First-principles data

NaMnP (space group P4/nmm) by HSE06 hybrid DFT -> theoretical energy band gap 1.6 eV
Hg2SiTe4 (space group I-4) by HSE06 hybrid DFT -> theoretical energy band gap 1.3 eV
Cu2Ge (space group P4/nmm) by DFT (PBEsol) -> theoretical energy band gap 0.0 eV
RbIrO3 (space group Cmcm) by r2SCAN meta-GGA -> theoretical energy band gap 0.0 eV
SrAsBr (space group P2_1/m) by HSE06 hybrid DFT -> theoretical energy band gap 0.0 eV
NaZnP (space group Pnma) by HSE06 hybrid DFT -> theoretical energy band gap 1.9 eV
ilmenite-type ZnTiO3 (space group R-3) by HSE06 hybrid DFT -> theoretical energy band gap 4.8 eV; vs measured: band gap 3.1 eV
Sr2CdO2Cl2 (space group C2/m) by r2SCAN meta-GGA -> theoretical energy band gap 3.9 eV
RbZn4As2P (space group P4/mmm) by HSE06 hybrid DFT -> theoretical energy band gap 0.6 eV
LiMoO2(PO4) (space group P1) by TASK -> theoretical energy band gap 3.4 eV
WSBr4 (space group I4), start: r²SCAN by GW (G0W0 from r²SCAN) -> theoretical energy band gap 2.8 eV
RbTl3(TeO3)2 (space group C2) by r²SCAN+rVV10 -> theoretical energy band gap 2.8 eV